Computed values

r2SCAN+rVV10 gives the reaction O-H* + MoF6 → O-MoF5* + HF at a full inhibitor layer of (dimethylamino)trimethylsilane (bound by SiMe3(NMe2) + H* → SiC3H9* + C2H7N; 2.8 per nm²), less one molecule per cell, on amorphous SiO2 with 4.1 OH per nm² (1.45 nm² cell) (remark: not checked against measurements; one patch of a glass that a learned potential made; the slab has a lower form) an energy of the transition state with respect to the separated reactants of 0.52 eV, an activation energy from the adsorbed state of 0.93 eV, an energy of the adsorbed products relative to the separated reactants of -0.17 eV and an E(separated products) − E(separated reactants) of 0.18 eV. optB88-vdW//r2SCAN+rVV10 gives the reaction O-H* + MoO2Br2 → O-MoOBr2(OH)* on amorphous Al2O3 with 7.2 OH per nm² (1.11 nm² cell) (remark: r2SCAN+rVV10 missed its lab check on barriers; one patch of a glass that a learned potential made; the slab has a lower form) an energy of the transition state with respect to the separated reactants of -0.75 eV. rev-vdW-DF2//r2SCAN+rVV10 gives the reaction Ta(NtBu)(NMe2)3 → Ta(NtBu)(NMe2)2* + NMe2* (Ta(NtBu)(NMe2)3 = (tert-butylimido)tris(dimethylamido)tantalum) at a full inhibitor layer of (dimethylamino)trimethylsilane (bound by SiMe3(NMe2) → SiC5H14N* + ½ H2; 1.9 per nm²) on bare Ru(0001) surface (slab cell with a surface area of 1.57 nm²) (remark: not checked against measurements; from a constrained structure, not a true saddle; the inhibitors move aside, over an unknown barrier) an energy of the transition state with respect to the separated reactants of 1.80 eV, an activation energy from the adsorbed state of 1.97 eV and a transition-state energy difference between the inhibited and uninhibited surfaces (inhibited − uninhibited, each at its best site) of 4.71 eV. optB88-vdW//r2SCAN+rVV10 gives the reaction [C4H7O]* + Ru(dmbd)(CO)3 → [C4H7O]Ru(dmbd)(CO)2* + CO (Ru(dmbd)(CO)3 = tricarbonyl(2,3-dimethylbutadiene)ruthenium) at a full inhibitor layer of butanal (bound by butanal → C4H7O* + ½ H2; 5.6 per nm²), less one molecule per cell, on clean TiN(100) (slab cell with a surface area of 1.78 nm²) (remark: not checked against measurements; from a constrained structure, not a true saddle) an energy of the transition state with respect to the separated reactants of 2.96 eV. r2SCAN+rVV10 predicts that the reaction [C4H11N]* + MoCl5 → [C4H11N]·MoCl5 at a full inhibitor layer of butylamine (bound by BuNH2 → C4H11N*; 1.7 per nm²), less one molecule per cell, on amorphous Si$_{3}$N$_{4}$ surface with 4.3 NH$_{2}$ nm⁻² and 4.3 NH nm⁻² (slab cell with a surface area of 1.16 nm²) (remark: not checked against measurements; its edge-sharing tetrahedra may be unusually reactive; one patch of a glass that a learned potential made; the slab has a lower form) has an energy of the transition state with respect to the separated reactants of 0.30 eV, an activation energy from the adsorbed state of 2.21 eV, an energy of the adsorbed products relative to the separated reactants of -0.22 eV and an E(separated products) − E(separated reactants) of 0.92 eV. rev-vdW-DF2 on r2SCAN+rVV10 geometries predicts that the reaction Si-H + HBr → Si-Br + H2 of one molecule with one Si-H bond in amorphous hydrogenated silicon carbonitride (a-SiCN:H) containing 39 at.% hydrogen (Si$_{36}$N$_{22}$C$_{28}$H$_{54}$ model) (for one typical Si–H bond of length 1.49 Å, with Si bound to 2 H and 2 C and the departing H bound to 1 Si) (remark: barely checked against measurements; the glass is a bond-switching model; probably about 0.2 eV too low, to judge by coupled cluster on molecules) has an E(TS) − E(free molecule) − E(empty glass) of 0.93 eV and a ΔE‡ relative to the molecule's lowest minimum beside the bond of 1.29 eV. ωB97M-V//r2SCAN+rVV10 gives the reaction [C2H5O]* + Ru(tmm)(CO)3 → [C2H5O]Ru(tmm)(CO)2* + CO (Ru(tmm)(CO)3 = tricarbonyl(trimethylenemethane)ruthenium) at a full inhibitor layer of ethanol (bound by EtOH + OH* → C2H5O* + H2O; 4.1 per nm²) on OH-terminated amorphous TiO$_{2}$ (4.1 OH nm⁻²) (slab cell with a surface area of 1.46 nm²) (remark: not checked against measurements; an unconfirmed saddle; one patch of a glass that a learned potential made) an energy of the transition state with respect to the separated reactants of 0.83 eV and an activation energy from the adsorbed state of 1.58 eV. rev-vdW-DF2//r2SCAN+rVV10 gives the reaction O-H* + Hf(OtBu)4 → O-Hf(OtBu)3* + tBuOH (Hf(OtBu)4 = tetrakis(tert-butoxo)hafnium) at a full inhibitor layer of acetic acid (bound by AcOH + OH* → C2H3O2* + H2O; 6.7 per nm²), less one molecule per cell, on OH-terminated amorphous HfO$_{2}$ (6.7 OH nm⁻²) (slab cell with a surface area of 1.19 nm²) (remark: not checked against measurements; a higher saddle may lie on the way; a surface atom is drawn up, over an unknown barrier; an unconfirmed saddle; one patch of a glass that a learned potential made) an energy of the transition state with respect to the separated reactants of 0.40 eV and a transition-state energy difference between the inhibited and uninhibited surfaces (inhibited − uninhibited, each at its best site) of 1.91 eV. r2SCAN+rVV10 gives the reaction [C4H9O3P]* + Ru(tmm)(CO)3 → [C4H9O3P]Ru(tmm)(CO)2* + CO (Ru(tmm)(CO)3 = tricarbonyl(trimethylenemethane)ruthenium) at a full inhibitor layer of butylphosphonic acid (bound by BuPO3H2 → PC4H10O3* + H*; 3.8 per nm²) on clean C54-TiSi$_{2}$(001) surface (slab cell with a surface area of 1.57 nm²) (remark: not checked against measurements; the slab has a lower form) an energy of the transition state with respect to the separated reactants of 1.51 eV, an activation energy from the adsorbed state of 2.23 eV, an energy of the adsorbed products relative to the separated reactants of 1.26 eV and an E(separated products) − E(separated reactants) of 1.09 eV. HSE06-D3(BJ)//r2SCAN+rVV10 with a ωB97M-V cluster correction predicts that the etch step Cl(g) → Cl (on the site's own Si), with the surface's Ge-Si (the named bond) parted (the first reaction of Cl• near the Si-Ge back bond of (*Ge)(*Si)SiCl2; once the site has reacted with 1 Cl2; Ge in place of one of the site's Si neighbours) on Si(100)-(2×1), with one Cl on each dimer atom (1.18 nm² cell) (remark: r2SCAN+rVV10 missed its lab check on barriers; another bond may react more easily; includes the strain of a crowded layer; semilocal DFT tends to lower or remove radicals' barriers; the path was followed in a higher electronic state; the saddle may be that of another motion; without the halogen atom's spin-orbit coupling) has an E$_{TS}$ − E$_{separated}$ reactants of -0.15 eV. PBE0-D3(BJ) on r2SCAN+rVV10 geometries predicts that the reaction Si-CH3 + H2O → Si-OH + CH4 of one molecule with one Si-CH3 bond in Si$_{27}$C$_{18}$O$_{45}$H$_{54}$ model of organosilicate glass (SiCOH) with a methyl-to-silicon ratio of 2:3 (for one 1.84 Å Si–C bond selected for low product energy, attacked Si coordinated by 3 O and 1 C, leaving C by 3 H and 1 Si, at 107°, 112° and 113° to the breaking bond) (remark: barely checked against measurements; the glass is a bond-switching model; probably about 0.2 eV too low, to judge by coupled cluster on molecules) has an E(TS) − E(free molecule) − E(empty glass) of 2.04 eV and a ΔE‡ relative to the molecule's lowest minimum beside the bond of 2.20 eV. RPBE//r2SCAN+rVV10 gives the reaction Ru(chd)(CO)3 → RuC9H8O3* (in which its Ru-C bond parts; Ru(chd)(CO)3 = tricarbonyl(1,3-cyclohexadiene)ruthenium) on bare Pt(111) surface (slab cell with a surface area of 1.07 nm²) (remark: r2SCAN+rVV10 missed its lab check on barriers; its electronic state is in doubt; the saddle may be that of another motion) an energy of the transition state with respect to the separated reactants of 0.97 eV.